Calculated properties

1. Ge monovacancy in free-standing puckered GeS monolayer: HSE06 (remark: one charge is never the lowest in HSE06 (negative U); such values missed their lab check) acceptor ionization energy (0/-1) 1.75 eV, acceptor level (0/-1) below E<sub>c</sub> 0.71 eV, (0/-1) charge transition level relative to the vacuum level -3.85 eV, double acceptor level (-1/-2) above E<sub>v</sub> 1.58 eV, double acceptor level (-1/-2) below E<sub>c</sub> 0.88 eV, (-1/-2) charge transition level relative to the vacuum level -4.01 eV